Crystal  System  Method  Remark  Result
surface step CHNH* → CH* + NH* on Al-terminated ZrAl3(110) with the D0₂₃ structure  -  rev-vdW-DF2  not checked against measurements  reaction energy at infinite separation of the adsorbed species -0.94 eV
reaction Hf(NH2)Cp2Cl* → HfCp2(NH)Cl* + H* on Hf/N-terminated HfN(100)  -  optB88-vdW//rev-vdW-DF2  this method puts whole depositions too far uphill  reaction energy at infinite separation of the adsorbed species -0.03 eV
step H2* + F* → HF* + H* on Al/Rh-terminated RhAl(110) at a pre-existing F coverage of 9.9 per nm²  lateral cell area: 1.01 nm²  optB88-vdW//rev-vdW-DF2  not checked against measurements; the surface itself rearranges; it may split as it lands; the layer rearranges into a lower form than its reference; the layer has a lower arrangement that the search missed; the search may have missed a lower arrangement of the layer; may include a further rebuilding of the surface  reaction energy at infinite separation of the adsorbed species 0.56 eV
surface step HCOOH* + F* → HCOO* + HF* on an Mo(321) slab carrying 10.8 preadsorbed F atoms per nm²  lateral cell area: 1.11 nm²  rev-vdW-DF2  not checked against measurements  reaction energy at infinite separation of the adsorbed species 0.16 eV
the reaction Pt(CH2CHCH2)2* → Pt(CH2CHCH2)(CH2CCH2)* + H* on Pt(111)  -  rev-vdW-DF2  this method puts whole depositions too far uphill  reaction energy at infinite separation of the adsorbed species 0.01 eV
Si0.5Ge0.5(100)-p(2×2) buckled-dimer surface, no adsorbates  etch step F2(g) → F (on 1 Ge) + F (on 1 Si) (F2 breaking its F-F bond), 1.22 nm² slab model  HSE06-D3(BJ)//r²SCAN+rVV10  not checked against measurements; one random arrangement of the alloy  relative energy of the product (separated reactants = 0) -8.11 eV
Ta(110) whose terrace holds 0.8 Br atoms per nm²  etch step *Ta + *Br → TaBr(g) (the Ta is an adatom, and takes Br from the terrace), A = 1.23 nm² per surface cell  rev-vdW-DF2//r²SCAN+rVV10  not checked against measurements; its electronic state is in doubt; the open-shell product is less sure  E_rxn to the isolated products 7.21 eV
α-cristobalite SiO2(101) slab with 4.9 single Si–OH groups per square nanometer of surface  reaction O-Al(NMe2)2* + NH3 → O-Al(NH2)(NMe2)* + HNMe2 (co-reactant's ligand exchange; following O-H* + Al(NMe2)3 → O-Al(NMe2)2* + HNMe2; the grafted Al is bonded to one O and one OH of the surface), lateral cell size 1.63 nm²  HSE06-D3(BJ)//r²SCAN+rVV10 with a ωB97M-V cluster correction  not checked against measurements  E_rxn (non-interacting reactants to non-interacting products) 0.78 eV; E(adsorbed products before desorption) − E(separated reactants) -1.12 eV; gaseous product desorption energy 1.90 eV
loss of one H from BH2OC(CF3)(CHC(CF3)(O))* to form BHOC(CF3)(CHC(CF3)(O))* and H* on iridium (111)  -  optB88-vdW//rev-vdW-DF2  not checked against measurements; a bond is so stretched that an adsorbate may be little more than its pieces; a lower, chelated state may have been missed  reaction energy at infinite separation of the adsorbed species -0.29 eV
β-Si3N4(0001) with 6.0 NH2 and 6.0 NH per nm²  etch step (*N)SiF3 + Cl2(g) → *NCl + SiClF3(g) (Cl2 breaking the last Si-N back bond; once the site has reacted with 2 HF; the site also has a dative bond), 1.50 nm² cell  rev-vdW-DF2//r²SCAN+rVV10  not checked against measurements; other bonds change too; the by-product is still bonded; the reference surface relaxed to a lower form  ΔE_rxn from isolated reactants to adsorbed products (before desorption) -0.53 eV; desorption energy of the gas-phase product 0.56 eV
Al(CH2CHCH2)(CH3)* → Al(CH3)* + CH2CHCH2* on Al-terminated Ni2Al3(10-11)  -  rev-vdW-DF2  this method puts whole depositions too far uphill  reaction energy at infinite separation of the adsorbed species -0.65 eV
W(110) with 0.9 Br per nm² on its terrace  etch step *WBr4 + *Br → WBr5(g) (the W is an adatom, and takes Br from the terrace), 1.13 nm² cell  RPBE//r²SCAN+rVV10  not checked against measurements; the open-shell product is less sure  E_rxn to the isolated products 4.82 eV